Computed values

bare Rh(111) slab, S atom (in OS; bonded to O, and to 3 Rh of the surface) of reacted SOCl2 (split into OS (on Rh) and 2 × Cl (on Rh)), surface concentration Γ = 1.01 nm⁻² by r2SCAN+rVV10 (remark: other products may be lower) -> bond length S-O 1.46 Å, bond length S-Rh (to the surface) 2.19 Å, height above the adsorbate-free surface's top heavy atom 1.6 Å
bare Ru(0001) slab, S atom (bonded to 2 O, and to Ru of the surface) of intact adsorbed SO2, surface concentration Γ = 0.99 nm⁻² by r2SCAN+rVV10 -> bond length S-O 1.57 Å, bond length S-Ru (to the surface) 2.35 Å, height above the adsorbate-free surface's top heavy atom 2.2 Å